interstitial oxygen impurity in an asymmetric Σ75 coincidence boundary of fcc copper, (3 -4 0)/(2 -11 10), 52.2°, number 50 of 96 candidate sites, most stable first, ranked by a machine-learned force field, solute areal density 1.04 nm⁻²
functional: DFT (r2SCAN)
closest O-Cu approach: 1.93 angstrom
net atomic charge of the O solute from Bader analysis: -1.12 e
atomic volume of the O solute (Voronoi): 9.2 Å³